harmonic transition-state theory on rev-vdW-DF2 gives the surface reaction HCOOH* + F* ⟶ HCOO* + HF* on the W(110) slab (remark: this method missed its lab check on barriers; a lower minimum than the products' lies just after the saddle) a log₁₀(k_−1/s⁻¹), reverse step, per site with θ = 1 for each reacting adsorbate, T = 300 °C of 13.1.
transition-state theory on r2SCAN+rVV10 predicts that one H2O molecule in silicon-rich a-SiN:H ([H] = 13 at.%, cell composition Si₅₂N₅₆H₁₆) (remark: not checked against measurements; the glass is a bond-switching model; for the intact gas, which may also react with the glass; may be too low, as a cell with no path isn't counted; uncertain by an order of magnitude or more; a real film may be far more permeable) has a log10 of the permeability in mol/(m s Pa) (dilute gas, 200 °C, median from one cell) of -61.6 and a log10 of the permeability in mol/(m s Pa) (dilute gas, 400 °C, median from one cell) of -48.2.
DFT-HSE06 predicts that a pair made of a C-on-Si antisite and a Si vacancy in 4H-silicon carbide (4H polytype, charge -2, spin 1, on the hexagonal site of Si and the quasi-cubic site of Si, about C1 symmetry, nucleus: C with 3 Si at 1.82 to 1.83 Å, 3.42 Å from the atom with the most spin) has a smallest-magnitude principal value of the ¹³C hyperfine tensor of 29.6 MHz, a ¹³C hyperfine tensor eigenvalue with the second-largest absolute value of 30.1 MHz, a largest-magnitude principal component of the carbon-13 HFC tensor of 104 MHz and a part of the ¹³C hyperfine constant a_iso due to core-electron spin polarization of -28.5 MHz.
ωB97X-D3(BJ) gives IrCl(CO)₃ + SiH₂ → Ir(SiH₂Cl)(CO)₃ (insertion, gas phase) an entropy of reaction at 298 K and 1 bar of -145.2 J/(mol K) and a reaction zero-point energy change ΔE_ZPE of 16.3 kJ mol⁻¹.
HSE06 on r2SCAN geometries predicts that an O atom (bonded to 2 In and 1 Zn; 3.22 Å from the defect) at an O vacancy holding one H (charge +1; as H on metal; the missing O was bonded to 2 In and 1 Ga; nearest metals Ga at 1.8 Å, In at 2.2 Å, In at 3.0 Å, Ga at 3.7 Å and Ga at 3.7 Å) in InGaZnO₄ (amorphous) (remark: such values missed their lab check; a learned potential made the glass) has a C_Q(¹⁷O) of 5.20 MHz.
DFT-r2SCAN predicts that an In atom (with a share of the trapped electrons; neighbours O at 2.08, 2.13 and 2.26 Å; nearest metal Ga at 2.59 Å; 3.59 Å from the defect) at interstitial H (charge -1; as a hydroxyl; nearest metals In at 2.6 Å, In at 2.7 Å, Ga at 2.9 Å, Ga at 3.0 Å and Ga at 3.2 Å) in indium gallium oxide (amorphous, 1 In per 2 Ga) (remark: a learned potential made the glass; metals trap two of the electrons, and in HSE06 such forms are almost never as stable as charge +1; includes a lasting rearrangement of the glass) has a ns(defect) − ns(no defect) within the same atom's sphere of 0.25.
RPBE + dilute-defect thermodynamics with r2SCAN vibrations gives a vanadium-on-Si antisite in vanadium disilicide (VSi₂) (P6₂22, no. 180) (remark: not checked against measurements) a log10 ceq (per lattice site) at 400 °C, stoichiometric composition of -13.7, a lg cd at thermal equilibrium, 400 °C, +0.2 at.% Si off stoichiometry, cd per lattice site of -29.8 and a lg cd at thermal equilibrium, 400 °C, +0.2 at.% V off stoichiometry, cd per lattice site of -2.7.
ωB97M-V//ωB97X-D3(BJ) predicts that gaseous SbHBr (name: bromohydridoantimony) has a Sb 5p contribution to the orbital from which the electron is removed in vertical ionisation of 85 %, a Br 4p contribution to the orbital from which the electron is removed in vertical ionisation of 14 % and a r_rms (ionized orbital, vertical ionization) of 1.8 Å.
B2GP-PLYP-D3(BJ)//ωB97X-D3(BJ) predicts that the gas-phase ion-pair formation e⁻ + GaMeI2 → GaI2⁻ + CH3⁺ + e⁻ (remark: not checked against measurements) has a minimum energy thermochemically required for the reaction at 0 K of 9.60 eV.
HISS predicts that a native Si interstitial in beta-silicon nitride (net magnetization 0 μB (q = 0), 1 μB (q = -1)) (remark: the spin is unsure; a lower electronic state was found; one vibration describes it poorly; from an extrapolated curve; such barriers missed their lab check, and real ones can be far lower) has a classical thermal barrier for electron capture from the 1D configuration-coordinate model, starting charge state 0 of 0.04 eV.
DFT-HSE06 predicts that an O atom (bonded to 2 Si at 1.64 to 1.66 Å with an angle of 138°; 2.1 Å into the amorphous SiO2 from the interface) in a stack of SiO2 on Si3N4 (model 2) (remark: one small model of the interface) has a ground-state intrinsic atomic orbital charge q_IAO of O of -0.91 e.
CCSD(T)//ωB97X-D3(BJ) gives Br atom elimination from MoBr₄ upon gas-phase electron capture to leave the MoBr₃⁻ anion (remark: not checked against measurements; a large triples correction) a minimum energy thermochemically required for the reaction at 0 K of 0.07 eV.